Simulation summary

[r2SCAN+rVV10] amorphous GeSe, reaction Ge-Ge + NH3 → Ge-NH2 + H-Ge of one molecule with one Ge-Ge bond, at one 2.5 Å bond picked for a low transition state and for a low product, with the attacked Ge bonded to 3 Se and 1 Ge, and the leaving Ge to 4 Ge at angles of 82°, 107° and 112° to the bond, at the transition state (remark: a learned potential made the glass): Bader charge on the attacked Ge atom = 1.25 e, net Bader charge on the departing Ge = 0.12 e, Bader charge on the N atom of the molecule = -1.32 e, Bader charge on the transferred H atom = 0.04 e
[r2SCAN+rVV10] glassy GeSe2, reaction Ge-Se + NH3 → Ge-NH2 + H-Se of one molecule with one Ge-Se bond, at one 2.37 Å bond picked for a low transition state, with the attacked Ge bonded to 4 Se, and the leaving Se to 2 Ge at an angle of 101° to the bond, at the transition state (remark: a learned potential made the glass; a higher saddle may lie on the way): Bader charge on the attacked Ge atom = 1.33 e, net Bader charge on the departing Se = -0.14 e, Bader charge on the N atom of the molecule = -1.31 e, Bader charge on the transferred H atom = -0.06 e
[r2SCAN+rVV10] glassy GeS2, reaction Ge-S + H2 → Ge-H + H-S of one molecule with one Ge-S bond, at one 2.26 Å bond picked as typical, with the attacked Ge bonded to 4 S, and the leaving S to 2 Ge at an angle of 83° to the bond, in the product (remark: a learned potential made the glass): Bader charge on the attacked Ge atom = 1.35 e, net Bader charge on the departing S = -0.33 e, AIM charge on the attacking hydrogen atom from the reactant molecule = -0.28 e, Bader charge on the transferred H atom = 0.00 e